Computed values

Within PBEsol, ordered In0.5Al0.25Ga0.25S [C2, no. 5] is found to have a lattice constant a of 9.805 Å, a lattice constant b of 7.999 Å, a lattice constant c of 5.926 Å, a density of 4.066 g/cm³, a mean distance to the nearest neighbour of 2.442 Å and a β of the conventional cell of 127.0 °. Within r2SCAN, HgZn5Se2Te4 [P3m1, no. 156] is found to have a volume of 27.7 Å³ per atom. ordered Hg0.25Zn0.75Se0.75Te0.25 [R3m, no. 160] was studied in PET-OMAD-S (machine-learned potential), where its shear modulus (Hill average) equals 21.75 GPa, its Young's modulus (Hill average) equals 57.63 GPa, its elastic constant C11 equals 87.05 GPa, its elastic constant C12 equals 39.07 GPa, its elastic constant C13 equals 35.17 GPa and its elastic constant C33 equals 102.0 GPa. PtSiGe [P42/mmc, no. 131] was studied in LDA (remark: doubtful: it includes the strain energy of another functional's geometry), where its energy relative to the P4/nmm order equals 45.47 meV/atom. Ag2HgSnS4 [Ama2, no. 40] was studied in TASK, where its hole mass (harmonic mean over directions) equals 0.392 m_e. Within r2SCAN, Mn5CoNi [R3m, no. 160] (+1% biaxial strain parallel to (0001)) is found to have a density of states within about 0.2 eV of the Fermi level of 1.363 states/eV per atom, an energy relative to the unstrained cell of 4.027 meV/atom and a mean in-plane stress, positive in tension of 5.969 GPa. Within r2SCAN-L, ordered SrTe0.25Se0.75 [P4/mmm, no. 123] is found to have a calculated band gap of 2.29 eV. Within r2SCAN+rVV10, VIrRhCo [Pmmm, no. 47] is found to have a density of states within about 0.2 eV of the Fermi level of 0.522 states/eV per atom and a mean Fermi velocity of 4.491 10⁵ m/s.